DFT results

With DFT (r2SCAN), we obtain for AlCu7 in P-6m2 a formation energy from the elements of -0.10 eV/atom.

With DFT (PBEsol), we obtain for AuCu2GaTe4 in Amm2, No. 38 (remark: doubtful) an energy relative to the I-42m ordering of -6.349 meV atom⁻¹.

Calculations on As3La4PPd2Pt2 in C2, No. 5 ((001) in-plane biaxial strain of -2%) with hybrid DFT (HSE06) yield a theoretical band gap of 0.00 eV.

Calculations on FeNiPdPt in P2/m, No. 10 with EAM (force field) (remark: without LO-TO splitting) yield a top zone-centre optical mode of 270 cm^-1.

With DFT (PBEsol), we obtain for AuC2SbTa4 in P-6m2, No. 187 a volume per atom of 15.0 Å^3/atom.

With DFT (PBEsol), we obtain for NbNiSi in Imma a mean density of states in a window of roughly ±0.2 eV centred on EF of 0.668 states/eV per atom and a relative energy E_rel (reference: Pnma structure) of 64.36 meV atom⁻¹.

Calculations on La3Ag3Sb4 in I-43d (on the lattice of La3Au3Sb4) with evGW@r2SCAN yield a theoretical band gap of 0.97 eV.

With DFT (r2SCAN), we obtain for Ir2TiVY in I-4m2, No. 119 (at the lattice parameters of YTiNbIr2) a mean density of states in a window of roughly ±0.2 eV centred on EF of 0.721 states/eV per atom.

With DFT (r2SCAN), we obtain for LaLuP2 in P4/mmm, No. 123 a formation energy from the elements of -1.71 eV/atom.

Calculations on FeNi in P4/nmm, No. 129 with revTPSS yield a net magnetic moment μ of 1.54 Bohr magnetons per atom. As measured, Fe0.5Ni0.5 (alloy, Fm-3m) has a saturation moment per atom of 1.56 μB (single crystal, 300 K, disordered, volume magnetization).

Calculations on Cr3MgSe8V in R3m, No. 160 with DFT (PBEsol) yield a maximum atom-resolved spin moment of 2.760 μB.

With DFT (r2SCAN), we obtain for Co3Fe2Re3 in Pm, No. 6 (remark: doubtful) a theoretical band gap of 0.00 eV.